amorphous InGaZnO4 of low density (4.75 g/cm³), O atom (bonded to 1 In and 2 Ga; 3.41 Å from the defect) at an O vacancy (charge +2; the missing O was bonded to 1 In, 1 Ga and 2 Zn; nearest metals Zn at 2.0 Å, Ga at 2.1 Å, Zn at 2.1 Å, In at 2.9 Å and Zn at 3.1 Å)
functional: HSE06 on r²SCAN geometries
remark: such values missed their lab check; a learned potential made the glass
¹⁷O NMR quadrupolar coupling parameter C_Q: 6.40 MHz

a-In–Ga–Zn–O with cation ratio In:Ga:Zn = 3:1:2, O atom (bonded to 1 In and 2 Ga; 2.71 Å from the defect) at interstitial H (charge +1; as a hydroxyl; nearest metals Zn at 2.5 Å, Ga at 2.5 Å, In at 2.6 Å, In at 2.8 Å and In at 2.9 Å)
functional: HSE06 on r²SCAN geometries
remark: such values missed their lab check; a learned potential made the glass
¹⁷O NMR quadrupolar coupling parameter C_Q: 5.38 MHz

a-In-Ga-O (cation ratio In:Ga = 1:1), O atom (of a hydroxyl; neighbours In at 2.18 Å (which has 6 O), In at 2.22 Å (6 O), In at 2.38 Å (7 O); H at 0.980 Å; 0.98 Å from the defect) at interstitial H (charge +1; as a hydroxyl; nearest metals In at 2.6 Å, In at 2.7 Å, In at 2.7 Å, In at 3.0 Å and Ga at 3.0 Å)
functional: HSE06 on r²SCAN geometries
remark: such values missed their lab check; a learned potential made the glass; includes a lasting rearrangement of the glass
¹⁷O NMR quadrupolar coupling parameter C_Q: -5.38 MHz
ηQ: 0.27

amorphous In-Zn oxide (In:Zn = 1:3), O atom (bonded to 3 Zn; 3.32 Å from the defect) at interstitial H (charge -1; as H on metal; nearest metals Zn at 1.7 Å, Zn at 1.7 Å, Zn at 2.6 Å, Zn at 2.6 Å and Zn at 2.7 Å)
functional: HSE06 on r²SCAN geometries
remark: such values missed their lab check; a learned potential made the glass; usually not the lowest form at this charge; the sign means little, as η is near 1
¹⁷O NMR quadrupolar coupling parameter C_Q: 4.22 MHz

a-In–Ga–Zn–O with cation ratio In:Ga:Zn = 2:2:1, O atom (bonded to 1 In, 2 Ga and 1 Zn at 1.85 to 2.62 Å), quenched, defect-free, sample ID 6
functional: r²SCAN with semicore states
remark: such values missed their lab check; a learned potential made the glass
¹⁷O NMR quadrupolar coupling parameter C_Q: -4.08 MHz

amorphous In-Ga-Zn oxide (In:Ga:Zn = 2:1:1), O atom (bonded to 4 In at 2.04 to 2.35 Å), defect-free, quenched sample 6
functional: HSE06 on r²SCAN geometries
remark: such values missed their lab check; a learned potential made the glass
¹⁷O NMR quadrupolar coupling parameter C_Q: -2.50 MHz

amorphous Ga2O3 (a-Ga2O3), O atom (bonded to 3 Ga at 1.91 to 2.02 Å), quenched, defect-free, sample ID 2
functional: LAK on r²SCAN geometries
remark: such values missed their lab check; a learned potential made the glass
¹⁷O NMR quadrupolar coupling parameter C_Q: 5.15 MHz

a-In–Ga–Zn–O with cation ratio In:Ga:Zn = 1:1:4, O atom (bonded to 1 Ga and 3 Zn; 2.85 Å from the defect) at an O vacancy (charge +2; the missing O was bonded to 1 In and 3 Zn; nearest metals Zn at 2.0 Å, Zn at 2.3 Å, In at 2.4 Å, Zn at 2.6 Å and Zn at 3.3 Å)
functional: r²SCAN
remark: such values missed their lab check; a learned potential made the glass
¹⁷O NMR quadrupolar coupling parameter C_Q: -2.41 MHz
ηQ: 0.47

amorphous In-Ga oxide (In:Ga = 2:1), O atom (bonded to 3 In and 1 Ga; 3.59 Å from the defect) at an O vacancy holding one H (charge +1; as H on metal; the missing O was bonded to 1 In and 2 Ga; nearest metals Ga at 2.1 Å, Ga at 2.5 Å, In at 3.1 Å, Ga at 3.2 Å and Ga at 3.6 Å)
functional: LAK on r²SCAN geometries
remark: such values missed their lab check; a learned potential made the glass
¹⁷O NMR quadrupolar coupling parameter C_Q: -1.83 MHz

amorphous In2O3 (a-In2O3), O atom (bonded to 4 In at 2.11 to 2.23 Å), quenched, defect-free, sample ID 2
functional: HSE06 on r²SCAN geometries
remark: such values missed their lab check; a learned potential made the glass
¹⁷O NMR quadrupolar coupling parameter C_Q: -2.46 MHz

amorphous In-Zn oxide (In:Zn = 1:2), O atom (bonded to 2 In and 1 Zn; 3.41 Å from the defect) at interstitial H (charge -1; as H on metal; nearest metals Zn at 1.6 Å, In at 2.3 Å, In at 2.5 Å, Zn at 2.8 Å and In at 3.1 Å)
functional: LAK on r²SCAN geometries
remark: such values missed their lab check; a learned potential made the glass; the structure isn't a minimum in HSE06; usually not the lowest form at this charge; includes a lasting rearrangement of the glass
¹⁷O NMR quadrupolar coupling parameter C_Q: 4.20 MHz

amorphous In-Ga-Zn oxide (In:Ga:Zn = 2:1:2), O atom (bonded to 2 In and 2 Zn; 3.67 Å from the defect) (the lower in coupling of 2 such) at interstitial H (charge -1; as H on metal; nearest metals Zn at 1.6 Å, In at 2.0 Å, Zn at 2.8 Å, Zn at 3.5 Å and Zn at 3.6 Å)
functional: r²SCAN
remark: such values missed their lab check; a learned potential made the glass; usually not the lowest form at this charge; the sign means little, as η is near 1
¹⁷O NMR quadrupolar coupling parameter C_Q: 2.58 MHz
ηQ: 0.91

amorphous In-Ga-Zn oxide (In:Ga:Zn = 4:2:3), O atom (bonded to 1 In, 1 Ga and 2 Zn; 3.82 Å from the defect) at interstitial H (charge +1; as a hydroxyl; nearest metals Zn at 2.4 Å, Zn at 2.5 Å, Zn at 2.6 Å, In at 2.8 Å and In at 3.6 Å)
functional: r²SCAN
remark: such values missed their lab check; a learned potential made the glass; includes a lasting rearrangement of the glass
¹⁷O NMR quadrupolar coupling parameter C_Q: -1.32 MHz
ηQ: 0.87

amorphous In-Ga-Zn oxide (In:Ga:Zn = 1:3:2), O atom (bonded to 2 In and 2 Ga; 2.36 Å from the defect) at an O vacancy holding two H (charge +2; as one H on metal and a hydroxyl; the missing O was bonded to 1 In, 1 Ga and 2 Zn; nearest metals Ga at 1.7 Å, Zn at 2.1 Å, Zn at 2.3 Å, In at 2.8 Å and Ga at 3.5 Å)
functional: HSE06 on r²SCAN geometries
remark: such values missed their lab check; a learned potential made the glass
¹⁷O NMR quadrupolar coupling parameter C_Q: 1.31 MHz

a-In–Ga–Zn–O with cation ratio In:Ga:Zn = 1:1:2, O atom (bonded to 1 In, 1 Ga and 2 Zn; 2.98 Å from the defect) at interstitial H (charge -1; as H on metal; nearest metals Ga at 1.6 Å, Zn at 2.1 Å, Zn at 3.0 Å, In at 3.2 Å and Zn at 3.3 Å)
functional: HSE06 on r²SCAN geometries
remark: such values missed their lab check; a learned potential made the glass; usually not the lowest form at this charge; includes a lasting rearrangement of the glass
¹⁷O NMR quadrupolar coupling parameter C_Q: 2.53 MHz

a-Ga-Zn-O (cation ratio Ga:Zn = 1:1), O atom (bonded to 1 Ga and 3 Zn at 1.90 to 2.24 Å), quenched, defect-free, sample ID 2
functional: HSE06 on r²SCAN geometries
remark: such values missed their lab check; a learned potential made the glass
¹⁷O NMR quadrupolar coupling parameter C_Q: 3.45 MHz